Formula; Symmetry; Method; Excess enthalpy over a mechanical mixture of P3m1 InAs and P3m1 AlAs [meV per atom]
Al₅InAs₆; P31m, trigonal; PBEsol; 1.921